Simulation summary

r2SCAN+rVV10 predicts that CuMgO2 (C2/m, no. 12) has an incompressibility of 158 GPa.

r²SCAN predicts that TaMoO5 (C2/c, no. 15) has an incompressibility of 208 GPa.

r²SCAN predicts that CuZn18W17N36 (P3m1, no. 156) has an incompressibility of 273 GPa.

r²SCAN predicts that chalcopyrite TlCuSe2 has an incompressibility of 54 GPa.